Within GGA-PBEsol, a substitutional Ag impurity at the Mg site (AgMg) in tetragonal Ga3Y4Mg [P4/mmm, No. 123] (1 of 4 replaced) is found to have a D(E) averaged from about 0.4 eV below to about 0.4 eV above EF of 0.574 states/eV per atom.

Within HSE12, a neutral vacancy on the Sn sublattice (VSn) in orthorhombic SnPtTe [Pca21, No. 29] (24-atom supercell) is found to have a D(E) averaged from about 0.4 eV below to about 0.4 eV above EF of 0.128 states/eV per atom.

trigonal AlAgY [P3m1, No. 156] was studied in SCAN+rVV10, where its D(E) averaged from about 0.4 eV below to about 0.4 eV above EF equals 0.527 states/eV per atom.

Within GGA-PBEsol, Ag substituting for Mg in SrMg2Cu2Sn2 [R-3m] (1 in 8) (remark: doubtful: this method may have relaxed the cell to another structure than the given one) is found to have a D(E) averaged from about 0.4 eV below to about 0.4 eV above EF of 0.264 states/eV per atom.

Within HSE, a substitutional Cu impurity at the Pd site (CuPd) in L11 AgPd [R-3m, No. 166] (1 of 16 replaced) is found to have a D(E) averaged from about 0.4 eV below to about 0.4 eV above EF of 0.282 states/eV per atom.

Within r²SCAN, rhombohedral Rh3Zr2Si [R-3m, No. 166] is found to have a D(E) averaged from about 0.4 eV below to about 0.4 eV above EF of 0.631 states/eV per atom.

Cu substituting for Ag in Pd2Au5Ag [Pbam] (1 in 4) was studied in HSE, where its D(E) averaged from about 0.4 eV below to about 0.4 eV above EF equals 0.236 states/eV per atom.

A substitutional Zn impurity at the Ag site (ZnAg) in orthorhombic Cu3Ag2Pt [Pmmm, No. 47] (1 of 12 replaced) was studied in WC, where its D(E) averaged from about 0.4 eV below to about 0.4 eV above EF equals 0.335 states/eV per atom.

Within r²SCAN, triclinic MoTiSeTe3 [P-1, No. 2] is found to have a D(E) averaged from about 0.4 eV below to about 0.4 eV above EF of 0.584 states/eV per atom.

Within DFT-LDA, a neutral Cu vacancy in Ca4IrCu [C2/c] (24-atom cell) is found to have a D(E) averaged from about 0.4 eV below to about 0.4 eV above EF of 0.572 states/eV per atom.

A substitutional Pb impurity at the Sn site (PbSn) in L12 SnNi3 [Pm-3m, No. 221] (1 of 8 replaced) was studied in LAK, where its D(E) averaged from about 0.4 eV below to about 0.4 eV above EF equals 0.754 states/eV per atom.

Within HSE, Mo substituting for Ti (6-fold site) in Ti3AlN2 [P63/mmc] (1 in 24) is found to have a D(E) averaged from about 0.4 eV below to about 0.4 eV above EF of 0.352 states/eV per atom.

Within r2SCAN+rVV10, WPdNi2Ge2 [P4mm] is found to have a D(E) averaged from about 0.4 eV below to about 0.4 eV above EF of 0.663 states/eV per atom.

Within r2SCAN+SOC, orthorhombic AgCo2Sc5 [Fmmm, No. 69] is found to have a D(E) averaged from about 0.4 eV below to about 0.4 eV above EF of 0.947 states/eV per atom.

A substitutional Hg impurity at the Al site (HgAl) in cubic trititanium aluminide (Ti3Al) [Pm-3n, No. 223] (1 of 8 replaced) was studied in OFR2, where its D(E) averaged from about 0.4 eV below to about 0.4 eV above EF equals 1.377 states/eV per atom.

Within r²SCAN, a substitutional Al impurity at the In site (AlIn) in monoclinic InLa2CaO [P2/m, No. 10] (1 of 6 replaced) is found to have a D(E) averaged from about 0.4 eV below to about 0.4 eV above EF of 0.545 states/eV per atom.

Within r²SCAN, orthorhombic SnRhIr [Pnma, No. 62] is found to have a D(E) averaged from about 0.4 eV below to about 0.4 eV above EF of 0.604 states/eV per atom and a mixing energy relative to Rh2Sn and Ir2Sn in the Pnma structure of 0.856 meV atom⁻¹.

A substitutional Cd impurity at the Bi site (CdBi) in tetragonal BiPd6Zr [P4/mmm, No. 123] (1 of 4 replaced) was studied in r2SCAN+SOC, where its D(E) averaged from about 0.4 eV below to about 0.4 eV above EF equals 0.309 states/eV per atom.

Within HSE03, a substitutional Li impurity at the Mg site (LiMg) in antiperovskite Co3MgC (1 of 8 replaced) is found to have a D(E) averaged from about 0.4 eV below to about 0.4 eV above EF of 0.217 states/eV per atom, a degree of spin polarisation around EF of -65.51 % and a largest single-site spin moment (m_max) of 1.963 Bohr magnetons.

La2Pd3ZnGe4 [P-4m2] was studied in BEEF-vdW, where its D(E) averaged from about 0.4 eV below to about 0.4 eV above EF equals 0.439 states/eV per atom.

Within GGA-PBEsol, a substitutional Cd impurity at the Zn site (CdZn) (14-fold site) in monoclinic SnZn8Cu4 [C2/m, No. 12] (1 of 16 replaced) is found to have a D(E) averaged from about 0.4 eV below to about 0.4 eV above EF of 0.294 states/eV per atom.

A substitutional C impurity at the O site (CO) (3-fold site) in monoclinic barium bismuthate [C2/m, No. 12] (C doping level: 16.7%) was studied in GGA-PBEsol, where its D(E) averaged from about 0.4 eV below to about 0.4 eV above EF equals 0.380 states/eV per atom.

Within HSE, a substitutional Bi impurity at the Ge site (BiGe) in rhombohedral Ag3Ca4Ge [R-3m, No. 166] (1 of 4 replaced) is found to have a D(E) averaged from about 0.4 eV below to about 0.4 eV above EF of 0.388 states/eV per atom.

Within rVV10, MoSn4S10 [C2/m] is found to have a D(E) averaged from about 0.4 eV below to about 0.4 eV above EF of 0.347 states/eV per atom, a degree of spin polarisation around EF of 10.46 %, a Hill shear modulus of 20.41 GPa, an isotropic Young's modulus in the Voigt–Reuss–Hill (VRH) scheme of 52.03 GPa, a largest single-site spin moment (m_max) of 0.549 Bohr magnetons and a Poisson's ratio (Voigt–Reuss–Hill average) of 0.275.

Within HSE, a substitutional N impurity at the O site (NO) (next to 2 Ir and 1 Ni) in tetragonal NiIrO4 [I41md, No. 109] (1 of 16 replaced) (remark: doubtful: the cell isn't fully relaxed) is found to have a D(E) averaged from about 0.4 eV below to about 0.4 eV above EF of 0.152 states/eV per atom, a degree of spin polarisation around EF of 50.73 %, a net magnetic moment of the simulation cell (spin only) of 2.999 Bohr magnetons and a largest single-site spin moment (m_max) of 1.194 Bohr magnetons.

monoclinic W2Ir2PO9 [Cm, No. 8] (well-separated dopants) was studied in HSE, where its D(E) averaged from about 0.4 eV below to about 0.4 eV above EF equals 0.216 states/eV per atom.

Within DFT-LDA, monoclinic Bi3Te4 [C2/m, No. 12] is found to have a D(E) averaged from about 0.4 eV below to about 0.4 eV above EF of 0.430 states/eV per atom.

Within AM05, monoclinic Nb4TaSe2S2 [C2/m, No. 12] is found to have a D(E) averaged from about 0.4 eV below to about 0.4 eV above EF of 0.533 states/eV per atom.

Within r²SCAN, La4PdZn [P4/mcc] (remark: doubtful: it relaxed to a cell whose proportions differ from the given one's by over 8%) is found to have a D(E) averaged from about 0.4 eV below to about 0.4 eV above EF of 1.211 states/eV per atom.

As substituting for Ge (site 5 of 6) in Ge6C [C2/m] (1 in 24) was studied in GGA-PBEsol, where its D(E) averaged from about 0.4 eV below to about 0.4 eV above EF equals 0.113 states/eV per atom.

Li substituting for Zn (site 2 of 2) in CaZn [P63/mmc] (1 in 16) was studied in DFT-LDA, where its D(E) averaged from about 0.4 eV below to about 0.4 eV above EF equals 0.782 states/eV per atom.

orthorhombic Al4CuNiWRu [Fmm2, No. 42] was studied in r2SCAN-L, where its D(E) averaged from about 0.4 eV below to about 0.4 eV above EF equals 0.353 states/eV per atom.